Calculated properties

## clean (111) surface of bixbyite Sc2O3, reaction Sc(HCOO)3* + 3 H* (on O) → Sc vacancy holding 3 H + Sc(HCOO)3(g) at a top Sc atom (originally bonded to 5 O), 1.67 nm² cell
r2SCAN+rVV10 results
remark: not checked against measurements; a state may be metastable; the last uptake includes an O atom's return to its site
etch product desorption energy: 4.99 eV

## gas-phase ion-pair formation e⁻ + FeCp(SiH3)(CO)2 → Fe(SiH3)(CO)2⁺ + Cp⁻ + e⁻
B2GP-PLYP-D3(BJ)//ωB97X-D3(BJ) results
remark: not checked against measurements; the double hybrid and the other functionals disagree
thermodynamic threshold energy at 0 K: 11.08 eV

## a-SiO2 (1 OH per 6 Si, Si36O75H6 supercell), reaction Si-O + NH3 → Si-NH2 + H-O of one molecule with one Si-O bond, at one 1.61 Å bond picked as typical, with the attacked Si bonded to 4 O, and the leaving O to 2 Si at an angle of 134° to the bond
r2SCAN on r2SCAN+rVV10 geometries results
remark: not checked against measurements; the glass is a bond-switching model
energy of the pre-reaction complex relative to the gas-phase molecule and the bare glass: -0.18 eV

## fluorine substituting for oxygen in amorphous indium gallium zinc oxide (In:Ga:Zn = 2:1:1), charge +1, as a fluoride ion, with F bonded to In at 2.14 Å, In at 2.25 Å
DFT-r2SCAN results
remark: a learned potential made the glass
maximum harmonic wavenumber ν̃_max of the defect atoms, host held fixed: 351 cm^-1
Bader charge of that F: -0.79 e

## removal of CO from gaseous Fe(C2H4)(CO)4 to leave Fe(C2H4)(CO)3
r2SCAN-D4//ωB97X-D3(BJ) results
remark: not checked against measurements; the double hybrid and the other functionals disagree; a ground state's spin is unsure
BDE(0 K): 1.74 eV

## gaseous HfCl2, name: hafnium dichloride
B2GP-PLYP-D3(BJ)//ωB97X-D3(BJ) results
remark: spin-contaminated
triplet energy relative to the singlet (without ZPE): 0.38 eV

## gaseous WMe5⁻, triplet, anion of: pentamethyltungsten
PBE0-D3(BJ)//ωB97X-D3(BJ) results
remark: the singlet is spin-contaminated, so the true gap is probably about twice this
ΔE(triplet → singlet) excluding zero-point energy: 0.39 eV

## molybdenum (Im-3m), B at a vacancy trap site, B next to 13 Mo
DFT-r2SCAN results
shortest B-Mo interatomic distance: 2.44 angstrom
B offset from the closest perfect-lattice Mo position (a vacancy): 0.53 angstrom

## anatase TiO2 supercell of 16 formula units with 1 Ti replaced by Ga and 1 Li added interstitially, lowest arrangement found, stress-free, space group C2, the ideal anatase cell's axes a ≤ b
DFT-PBEsol results
remark: not checked against measurements; includes local shifts around the defects
average polar shift of Ti in the a direction: 0.003 angstrom
average b-axis polar displacement of titanium atoms: 0.003 angstrom
average Ti polar off-centering along c: 0.000 angstrom
ionic polarisation using formal charges: 0.3 μC/cm2

## fivefold site on the (01-12) surface of GaF3, reaction Ga* + 3 F* + HI(g) → Ga vacancy + GaF2I(g) + HF(g) at a top Ga atom (originally bonded to 5 F), 2.01 nm² cell
HSE06-D3(BJ)//r2SCAN+rVV10 results
remark: r2SCAN+rVV10 missed its lab check on which materials etch
ΔE_rxn per atom removed (overall reaction): 3.51 eV

## Al(C2H5)F_ads → Al(C2H5)_ads + F_ads on aluminum-terminated Al3Ti(110)
harmonic transition-state theory on RPBE//rev-vdW-DF2 results
log10 k_fwd (s⁻¹) at 200 °C: 7.9
log10 k_fwd (s⁻¹) at 300 °C: 8.8
log10 k_fwd (s⁻¹) at 400 °C: 9.5
lg(k_rev/s⁻¹) at 300 °C, site-normalised, unit coverages: 11.5

## baddeleyite-type hafnium dioxide, S_O defect, in its lowest form at each charge
DFT-r2SCAN results
remark: not checked against measurements
minimum principal component of the elastic dipole tensor, charge state +2, Fermi level at the valence band maximum (positive for expansion): 4.0 eV
intermediate principal value of the elastic dipole tensor (positive = expansive) for charge state +2, Fermi level at the VBM: 11.1 eV
highest principal component of the elastic dipole tensor, P_max (charge state +2, Fermi level at the valence band maximum, positive for expansion of the host): 18.3 eV

## O2(ad) → 2 O(ad) on Ru(0001) (EtCp precoverage: 1.9 nm⁻²), 1.59 nm² cell
rev-vdW-DF2 results
remark: this method missed its lab check on clean surfaces' barriers; any barrier to entering the layer is left out; no saddle, as the path falls straight to the products; the top lies below the separated reactants or products
highest energy on the proposed pathway, relative to the vapor-phase reactant: -2.57 eV

## F in an interstitial site at the commensurate NiAl(110)/3C-SiC(111) interface with Si termination on the SiC side, one solute atom per 1.16 nm², matched at 10:14 surface cells, rotated by 10.9°, SiC strained by 1.4% and -0.6%
RPBE results
remark: not checked against measurements; an idealized interface, with no sites tried inside the SiC
minimum segregation energy over all sites, referenced to an interstitial site in bulk NiAl (negative = attractive): -2.57 eV

## GeCl4 adsorbed on a free monolayer of MoS2, coverage 0.72 per nm², intact
r2SCAN+rVV10 results
shortest non-bonded adsorbate Cl to surface S distance: 3.63 angstrom
largest Δr(Ge–Cl) upon adsorption: 0.003 angstrom

## amorphous InGaZnO4 (a-InGaZnO4), Ga atom (bonded to 5 O; 3.84 Å from the defect) at an O vacancy (charge +2; the missing O was bonded to 2 In and 1 Zn; nearest metals Zn at 2.0 Å, In at 2.1 Å, In at 2.3 Å, Zn at 2.7 Å and Zn at 3.1 Å)
DFT-r2SCAN results
remark: not checked against measurements; a learned potential made the glass; without the cell's charged background, about 0.2 eV higher per unit of positive charge; with the core hole its sign may differ
initial-state Ga 1s binding energy relative to the average for gallium in the defect-free film: -0.02 eV
defect-induced initial-state shift in the Ga 1s binding energy of the same atom: -0.04 eV

## silanol-terminated SiO2 (α-cristobalite, (101) face) with 4.9 single ≡Si–OH sites per nm², surface O atom (bonded to Si, and to Mo of the adsorbate; 0.1 Å above the adsorbate-free surface's top heavy atom) beside the adsorbed product of the step O-MoOCl3* + H2S → O-MoOCl2(SH)* + HCl (earlier: MoOCl4 binds at O-H and loses Cl as HCl), coverage 0.61 per nm²
PBEsol ΔSCF on r2SCAN+rVV10 geometries results
remark: its lab check passed, but had no case like this; the product may have lower forms; less sure, as electrons probably drifted into a level that the hole pulls down
O 1s core-electron binding energy (CEBE) from the adsorbate-free substrate's vacuum level on a scale anchored to one measured line: 538.09 eV
O 1s binding energy shift relative to the substrate peak: 0.15 eV

## 16-cation-layer free-standing (210) slab of NaCl-type MgO (Fm-3m), 2×1 cell, with 4 H2O taken up on each face per 39 Å² cell
r2SCAN+rVV10 results
remark: not checked against measurements
mean cation–anion bond length in cation layer 1 (numbered from the surface, average of the two faces): 2.084 angstrom
mean cation–anion bond length in cation layer 2 (numbered from the surface, average of the two faces): 2.098 angstrom
mean cation–anion bond length in cation layer 3 (numbered from the surface, average of the two faces): 2.088 angstrom
mean cation–anion bond length in cation layer 4 (numbered from the surface, average of the two faces): 2.083 angstrom
mean cation–anion bond length in cation layer 5 (numbered from the surface, average of the two faces): 2.099 angstrom
mean cation–anion bond length in cation layer 6 (numbered from the surface, average of the two faces): 2.094 angstrom

## reaction Ir(acac)2* + O* → Ir(acac)* + CH3C(O)2CHC(CH3)O* on Ir(211), acac: acetylacetonate
rev-vdW-DF2 results
remark: this method missed its lab check; the barrier may be far too high, as the path may not begin at the reactant's lowest pose
energy barrier measured from the isolated adsorbed reactants: 2.25 eV

## amorphous TiO2 film surface with an areal OH density of 4.1/nm², reaction O-[C3H9Si]* + Ru(EtCp)2 → O-Ru(EtCp)* + [C3H9Si]EtCp (Ru(EtCp)2 = bis(ethylcyclopentadienyl)ruthenium) at a full inhibitor layer of (dimethylamino)trimethylsilane (bound by SiMe3(NMe2) + H* → SiC3H9* + C2H7N; 3.4 per nm²), 1.46 nm² cell, gas at 10 Pa
transition-state theory on r2SCAN+rVV10 results
remark: not checked against measurements; a higher saddle may lie on the way; one patch of a glass that a learned potential made; with estimated vibrations
Arrhenius activation energy of the reaction from the adsorbed state at 250 °C: 4.05 eV
log10 A (s⁻¹), reaction from the adsorbed state, 250 °C: 12.7
log10 of the rate constant from the adsorbed state in s⁻¹ at 250 °C: -26.3
log10(k_rev/s⁻¹) at 250 °C: 4.8
log10 of the fraction of impinging molecules that react at 250 °C: -38.5

## elemental silicon-I, C_i-C_i pair, charge -1, spin 1/2, about Cs symmetry, nucleus: Si with 4 Si at 2.32 to 2.36 Å, 5.12 Å from the atom with the most spin, mean of 2 alike
DFT-HSE06 results
remark: the isotropic part lacks core polarization
smallest-magnitude principal value of the ²⁹Si hyperfine tensor: -14.9 MHz
²⁹Si hyperfine parameter A_2 (principal values ordered by magnitude): -15.3 MHz
²⁹Si HF tensor principal value A_ii (largest in magnitude): -20.6 MHz

## gaseous Mo(C6H6), name: (benzene)molybdenum
ωB97M-V//ωB97X-D3(BJ) results
cation relaxation energy (E_relaxed − E_neutral geometry): -0.03 eV
ΔE_relax (anion, neutral geometry → anion geometry): -0.03 eV

## gaseous Re(OH), name: hydroxorhenium
ωB97M-V without VV10//ωB97X-D3(BJ) results
remark: not checked against measurements
orientationally averaged static electronic polarizability: 9.54 Å3

## gaseous CrO2Cl2, name: dichlorodioxochromium
CCSD(T)//ωB97X-D3(BJ) results
remark: not checked against measurements; a large triples correction; spin-contaminated
adiabatic ionization potential with rearrangement of the cation: 11.96 eV

## AlN (wurtzite), Sc content 33.3% of cation sites, (0001) film at +1% biaxial strain, one quasi-random Al32Sc16N48 cell
r2SCAN+rVV10 results
remark: this method missed its lab check
electromechanical coupling factor kt²: 27.1 %

## gaseous CCl2BrI, name: bromodichloroiodomethane
CCSD(T)//ωB97X-D3(BJ) results
vertical IP: 9.75 eV

## Si vacancy near the interface of SiO2 on 4H-SiC(11-20), 6.8 Å into the 4H-SiC from interface 2, at a site bonded to 4 C
DFT-HSE06 results
remark: one site in one model; the defect moves or rebonds away from this site; this method missed its lab check
E_vert(+1 → 0) − E_V in 4H-SiC: 2.49 eV
reorganisation energy released in charge state 0 after vertical charge transition from +1: 0.46 eV
E_vert(0 → +1) − E_V in 4H-SiC: 1.50 eV
reorganisation energy released in charge state +1 after vertical charge transition from 0: 0.53 eV
1D configuration coordinate offset ΔQ, charge states +1/0: 1.7 amu^½ Å

## RuAl (Pm-3m), free-standing 1.9 nm thick (110) film, 9 atomic layers, with 7.9 F atoms/nm² adsorbed in an ordered layer on the top face
PBEsol on rescaled r2SCAN geometries results
remark: this method missed its lab check on elements' work functions
work function Φ averaged over both faces: 4.95 eV

## Sc2Ni2Sn (P4/mbm), r2SCAN structure
HSE06 + Boltzmann transport with a constant mean free path results
remark: not checked against measurements
transverse orbital magnetoresistance ratio averaged over three axes for field times mean free path of 100 T nm: 0.99 %
transverse orbital magnetoresistance ratio averaged over three axes for field times mean free path of 1000 T nm: 28 %
orbital magnetoresistance with field parallel to current (average of three axes, B times mean free path = 100 T nm): 0.30 %
orbital magnetoresistance with field parallel to current (average of three axes, B times mean free path = 1000 T nm): 5.4 %

## TiBr3* on Si-terminated TiSi(210) (cell axes b < c < a)
optB88-vdW//rev-vdW-DF2 results
remark: the same calculation in rev-vdW-DF2 missed its lab check
adsorption energy (negative values indicate binding): -3.32 eV
formation energy referenced to solid Ti and gas-phase HBr and H2: -6.29 eV

## cobalt monoaluminide (Pm-3m), F_i defect, under 1 bar of F2, if no compound forms
r2SCAN+rVV10 on rescaled r2SCAN geometries results
remark: not checked against measurements; run without spin, though r2SCAN would give the crystal moments
log₁₀ solubility of F (F/host atomic ratio) at 100 °C: -22.8
log₁₀ solubility of F (F/host atomic ratio) at 400 °C: -14.3
log₁₀ solubility of F (F/host atomic ratio) at 800 °C: -10.3

## amorphous Ga2O3 (a-Ga2O3), O atom (bonded to 3 Ga; to 4 Ga without the defect; 3.61 Å from the defect) at interstitial H (charge +1; as a hydroxyl; nearest metals Ga at 2.4 Å, Ga at 2.6 Å, Ga at 2.6 Å, Ga at 3.1 Å and Ga at 3.4 Å)
DFT-r2SCAN results
remark: such values missed their lab check; a learned potential made the glass; includes a lasting rearrangement of the glass
¹⁷O quadrupolar coupling constant C_Q: 5.72 MHz
quadrupolar asymmetry: 0.44